Calculated properties

yttrium nickel rhodium oxide Y2NiRhO6 (P21/c), T = 600 K / r²SCAN+U / heat-carrier mean free path (median) 15 nm / median group velocity of heat-carrying phonons 3.1 km s⁻¹ / median lifetime of heat-carrying phonons 3.7 ps
calcium lanthanum aluminum oxide CaLaAlO4 (I4mm), T = 300 K / r²SCAN / heat-carrier mean free path (median) 24 nm / median group velocity of heat-carrying phonons 3.9 km s⁻¹ / median lifetime of heat-carrying phonons 6.5 ps
CaV2O6 (C2/m), at 300 K / r²SCAN / heat-carrier mean free path (median) 6.2 nm / median group velocity of heat-carrying phonons 3.3 km s⁻¹ / median lifetime of heat-carrying phonons 2.0 ps
Pr2O2Te (I4/mmm), T = 300 K / r²SCAN / heat-carrier mean free path (median) 17 nm / median group velocity of heat-carrying phonons 2.3 km s⁻¹ / median lifetime of heat-carrying phonons 9.0 ps